{"formula": "orthorhombic Sr2LuInTe4", "sg": "Cmmm, no. 65", "case": "ordered, space group P2/m, 62% unlike pairs", "xc": "r²SCAN", "E − E(P2/m order, 46% unlike pairs) [meV per atom]": -63.30}
{"formula": "Sr2HfZrP4", "sg": "P-1", "xc": "GGA-PBEsol", "E − E(P2/m order, 46% unlike pairs) [meV per atom]": 154.0}
{"formula": "orthorhombic Y4SnPTe2", "sg": "Imma, no. 74", "case": "ordered, space group C2/m, 62% unlike pairs", "xc": "LDA", "remark": "doubtful: it includes the strain energy of another functional's geometry", "E − E(P2/m order, 46% unlike pairs) [meV per atom]": 70.43}
{"formula": "BaSr2MgTe4", "sg": "P-1", "xc": "LDA", "remark": "doubtful: it includes the strain energy of another functional's geometry", "E − E(P2/m order, 46% unlike pairs) [meV per atom]": -20.13}
{"formula": "K2SnHfSe4", "sg": "P-1", "xc": "LDA", "remark": "doubtful: it includes the strain energy of another functional's geometry", "E − E(P2/m order, 46% unlike pairs) [meV per atom]": 124.1}